Simulation summary

When In₂SeS₂ [I4₁md, tetragonal] is calculated with DFT-HSE06, the theoretical energy gap is 2.70 eV.

We ran DFT-HSE06 on indium β-alumina (InAl₁₁O₁₇) and found that its theoretical energy gap is 4.74 eV.

When orthorhombic bismuth chromite is calculated with Boltzmann equation in r2SCAN+U (remark: without scattering by spins), the κL,max/κL,min (r2SCAN+U, 300 K) is 1.14, the smallest principal value of the r2SCAN+U lattice thermal conductivity tensor at 300 K is 1.76 W/mK and the κl,avg (300 K, phonon BTE, r2SCAN+U) is 1.86 W/mK.

When LaPaS₄ [R3̄m, rhombohedral] is calculated with r2SCANh, the atomic volume is 24.2 A^3/atom.

We ran HSE06 with spin-orbit coupling, on the junction's k-mesh on chalcopyrite silver gallium telluride and found that its theoretical energy gap Eg of the crystal forming the junction (spin-orbit interaction included) is 1.02 eV.

When spinel ZnIn2O4 [Fd-3m] is calculated with HSEsol, the ΔHf is -1.65 eV per atom.

When the (110) face of CaMgAl₃ [I4̄m2, tetragonal] is calculated with DFT-r2SCAN, the E_surf is 1.00 J/m^2.

When the (102) surface of Ti2NbBi [P42/mmc] is calculated with DFT-r2SCAN, the workfunction is 3.84 eV.